Formula; Symmetry; System; Functional; Remark; Result; measured
Mn5Co; P-62m; +4.5% shear strain between [0001] and [11-20]; PBEsol; -; "density of states within about 0.2 eV of the Fermi level 1.271 states/eV per atom; energy relative to the unstrained cell 10.17 meV/atom; shear stress 6.873 GPa"; -
Rh2CoPb; I4/mmm; -; optB86b-vdW; -; "density of states within about 0.2 eV of the Fermi level 1.078 states/eV per atom; mean Fermi velocity 2.603 10⁵ m/s; spin polarisation near the Fermi level -47.89 %; largest spin moment on one atom 1.655 μB"; -
Ce2FeNiN; P4/mmm; -; PBEsol+SOC; -; density of states within about 0.2 eV of the Fermi level 2.128 states/eV per atom; -
Mo2Se; P-3m1, no. 164; keeping the Bi2Se lattice; r²SCAN+rVV10; -; density of states within about 0.2 eV of the Fermi level 1.155 states/eV per atom; -
In2GeO2; I4/mmm; -; BLYP; -; density of states within about 0.2 eV of the Fermi level 0.487 states/eV per atom; -
VTiAs2; Pmc2_1, no. 26; keeping the VCrAs2 lattice; HSE06; -; density of states within about 0.2 eV of the Fermi level 0.389 states/eV per atom; -
Zr5C4; R-3m, no. 166; -; LDA; -; density of states within about 0.2 eV of the Fermi level 0.427 states/eV per atom; -
FeTe; Fm-3m, no. 225; keeping the GaTe lattice; PBEsol; -; "density of states within about 0.2 eV of the Fermi level 2.761 states/eV per atom; mean Fermi velocity 1.763 10⁵ m/s; spin polarisation near the Fermi level -79.88 %; largest spin moment on one atom 3.218 μB"; unstrained FeTe (P4/nmm): ordered moment 2 μB (for Fe)
Ta8W; I4/mmm, no. 139; +5.4% shear deformation between [100] and [001]; r2SCAN; -; "density of states within about 0.2 eV of the Fermi level 1.156 states/eV per atom; energy relative to the unstrained cell 12.89 meV/atom; shear stress 3.912 GPa"; -
Ba2IrO6; Fm-3m; +1.5% biaxial strain in the (110) plane; HSE06; doubtful: the cells may be in different spin or electronic states, so their differences needn't come from the stated change; "density of states within about 0.2 eV of the Fermi level 0.476 states/eV per atom; energy relative to the unstrained cell 1.407 meV/atom; mean in-plane stress, positive in tension 1.185 GPa"; -
Ti3GaC; Pm-3m, no. 221; +1.5% (001) biaxial strain; r²SCAN-L; -; "density of states within about 0.2 eV of the Fermi level 0.655 states/eV per atom; energy relative to the unstrained cell 6.409 meV/atom; mean in-plane stress, positive in tension 5.112 GPa"; -
SmZn5; P6/mmm, no. 191; -; PBEsol+SOC; -; "density of states within about 0.2 eV of the Fermi level 1.735 states/eV per atom; largest spin moment on one atom 5.387 μB; largest orbital moment on one atom, in size 1.981 μB"; -
InGeP; P6_3mc, no. 186; -; BEEF-vdW; doubtful: it relaxed to a cell whose proportions differ from the given one's by over 8%; density of states within about 0.2 eV of the Fermi level 0.432 states/eV per atom; -
HfIrSn; P-62m; -; HSE06; -; density of states within about 0.2 eV of the Fermi level 0.153 states/eV per atom; -
Ca3CuN2O; P4/mmm; -; HSE12s; -; density of states within about 0.2 eV of the Fermi level 0.442 states/eV per atom; -
NbV5; P-3m1, no. 164; uniaxial [0001] strain of -1%; LDA+SOC; -; density of states within about 0.2 eV of the Fermi level 1.647 states/eV per atom; -